First-principles data

| Formula | Symmetry | Theory | Shear elastic modulus [GPa] | E [GPa] |
|---|---|---|---|---|
| Mo$_2$TaTi | Fm$\bar{3}$m | r2SCAN meta-GGA | 42 | 118 |
| Rh$_2$YZr | Fm$\bar{3}$m | r2SCAN meta-GGA | 26 | 74 |
| LiMgCd3Zn3InS9 | Pm | r²SCAN+rVV10 | 18 | 48 |
| CaCrMnO$_4$ | Pc | r²SCAN+U | 92 | 234 |
| PtInSn | F-43m | r²SCAN+rVV10 | 34 | 93 |
| Pd6B | C2/c | r²SCAN+rVV10 | 44 | 122 |
| CoPt$_2$ | P$\bar{3}$m1 | r2SCAN meta-GGA | 91 | 241 |
| CeYN2 | R-3m | r2SCAN meta-GGA | 99 | 242 |